Computed values

Task: estimate the r²SCAN+U result for NiK$_{2}$O$_{2}$ [I4/mmm] (at 300 K).
Answer: 50% quantile of the κ$_{L}$-weighted phonon frequency distribution 66 1/cm and 90% quantile of the κ$_{L}$-weighted phonon frequency distribution 123 1/cm

Task: estimate the r²SCAN+U result for GaCrO3 [C2/c] (at 600 K).
Answer: 50% quantile of the κ$_{L}$-weighted phonon frequency distribution 75 1/cm and 90% quantile of the κ$_{L}$-weighted phonon frequency distribution 203 1/cm

Task: estimate the r²SCAN result for ZrPO$_{4}$ [Cm] (at 600 K).
Answer: 50% quantile of the κ$_{L}$-weighted phonon frequency distribution 69 1/cm and 90% quantile of the κ$_{L}$-weighted phonon frequency distribution 229 1/cm

Q: What does r²SCAN+rVV10 give for ordered In$_{0.5}$Ga$_{0.5}$Sb [I$\bar{4}$2d] (at 600 K)?
A: The 50% quantile of the κ$_{L}$-weighted phonon frequency distribution is 28 1/cm and the 90% quantile of the κ$_{L}$-weighted phonon frequency distribution is 78 1/cm.

Q: What does r²SCAN give for PbAlIO6 [P312] (at 600 K)?
A: The 50% quantile of the κ$_{L}$-weighted phonon frequency distribution is 90 1/cm and the 90% quantile of the κ$_{L}$-weighted phonon frequency distribution is 362 1/cm.

Q: What does r²SCAN+U give for Fe$_{3}$B$_{7}$O$_{14}$ [Cc] (at 600 K)?
A: The 50% quantile of the κ$_{L}$-weighted phonon frequency distribution is 79 1/cm and the 90% quantile of the κ$_{L}$-weighted phonon frequency distribution is 236 1/cm.

Q: What does r²SCAN give for ScNbCo2Bi2 [Pmn21] (at 300 K)?
A: The 50% quantile of the κ$_{L}$-weighted phonon frequency distribution is 61 1/cm and the 90% quantile of the κ$_{L}$-weighted phonon frequency distribution is 102 1/cm.

Q: What does r²SCAN give for post-titanite CaGe$_{2}$O$_{5}$ (at 300 K)?
A: The 50% quantile of the κ$_{L}$-weighted phonon frequency distribution is 79 1/cm and the 90% quantile of the κ$_{L}$-weighted phonon frequency distribution is 196 1/cm.

Task: estimate the r²SCAN+U result for Ni$_{9}$ZnO$_{10}$ [P$\bar{1}$] (at 300 K).
Answer: 50% quantile of the κ$_{L}$-weighted phonon frequency distribution 82 1/cm and 90% quantile of the κ$_{L}$-weighted phonon frequency distribution 240 1/cm

Q: What does r²SCAN+U give for Ni6O7 [P-1] (at 600 K)?
A: The 50% quantile of the κ$_{L}$-weighted phonon frequency distribution is 84 1/cm and the 90% quantile of the κ$_{L}$-weighted phonon frequency distribution is 173 1/cm.

Task: estimate the r²SCAN result for BaCa(CO3)2 [P321] (at 300 K).
Answer: 50% quantile of the κ$_{L}$-weighted phonon frequency distribution 49 1/cm and 90% quantile of the κ$_{L}$-weighted phonon frequency distribution 135 1/cm

Task: estimate the r²SCAN result for SnScAgS$_{4}$ [Imma] (at 300 K).
Answer: 50% quantile of the κ$_{L}$-weighted phonon frequency distribution 33 1/cm and 90% quantile of the κ$_{L}$-weighted phonon frequency distribution 152 1/cm

Q: What does r²SCAN give for ordered Cd$_{0.5}$Zn$_{0.5}$Se$_{0.5}$S$_{0.5}$ [R3m] (at 300 K)?
A: The 50% quantile of the κ$_{L}$-weighted phonon frequency distribution is 31 1/cm and the 90% quantile of the κ$_{L}$-weighted phonon frequency distribution is 83 1/cm.

Task: estimate the r²SCAN result for GaSi23 [Pm-3n] (at 600 K).
Answer: 50% quantile of the κ$_{L}$-weighted phonon frequency distribution 117 1/cm and 90% quantile of the κ$_{L}$-weighted phonon frequency distribution 250 1/cm

Task: estimate the r²SCAN result for CrSi2-type tantalum digermanide (at 300 K).
Answer: 50% quantile of the κ$_{L}$-weighted phonon frequency distribution 69 1/cm and 90% quantile of the κ$_{L}$-weighted phonon frequency distribution 143 1/cm

Task: estimate the r²SCAN result for ZnGeO3 [Pnma] (at 300 K).
Answer: 50% quantile of the κ$_{L}$-weighted phonon frequency distribution 76 1/cm and 90% quantile of the κ$_{L}$-weighted phonon frequency distribution 270 1/cm

Q: What does r²SCAN give for MgB$_{4}$ (magnesium tetraboride) [Pnma] (at 600 K)?
A: The 50% quantile of the κ$_{L}$-weighted phonon frequency distribution is 195 1/cm and the 90% quantile of the κ$_{L}$-weighted phonon frequency distribution is 557 1/cm.

Task: estimate the r²SCAN+rVV10 result for In2S3 [P61] (at 600 K).
Answer: 50% quantile of the κ$_{L}$-weighted phonon frequency distribution 25 1/cm and 90% quantile of the κ$_{L}$-weighted phonon frequency distribution 54 1/cm

Task: estimate the r²SCAN result for zircon-type NbBO$_{4}$ (at 600 K).
Answer: 50% quantile of the κ$_{L}$-weighted phonon frequency distribution 117 1/cm and 90% quantile of the κ$_{L}$-weighted phonon frequency distribution 310 1/cm

Task: estimate the r²SCAN result for WLa$_{3}$O$_{6}$Cl$_{3}$ [P6$_{3}$/m] (at 600 K).
Answer: 50% quantile of the κ$_{L}$-weighted phonon frequency distribution 52 1/cm and 90% quantile of the κ$_{L}$-weighted phonon frequency distribution 353 1/cm

Q: What does r²SCAN give for Al$_{4}$SrS$_{7}$ [Pmn2$_{1}$] (at 300 K)?
A: The 50% quantile of the κ$_{L}$-weighted phonon frequency distribution is 74 1/cm and the 90% quantile of the κ$_{L}$-weighted phonon frequency distribution is 361 1/cm.

Task: estimate the r²SCAN+U result for FeSiP$_{3}$O$_{11}$ [R$\bar{3}$c] (at 300 K).
Answer: 50% quantile of the κ$_{L}$-weighted phonon frequency distribution 63 1/cm and 90% quantile of the κ$_{L}$-weighted phonon frequency distribution 187 1/cm

Q: What does r²SCAN give for WZrCu$_{6}$S$_{8}$ [F$\bar{4}$3m] (at 300 K)?
A: The 50% quantile of the κ$_{L}$-weighted phonon frequency distribution is 34 1/cm and the 90% quantile of the κ$_{L}$-weighted phonon frequency distribution is 62 1/cm.

Q: What does r²SCAN+U+rVV10 give for V$_{2}$Cs$_{3}$Cl$_{9}$ [P6$_{3}$/mmc] (at 300 K)?
A: The 50% quantile of the κ$_{L}$-weighted phonon frequency distribution is 24 1/cm and the 90% quantile of the κ$_{L}$-weighted phonon frequency distribution is 60 1/cm.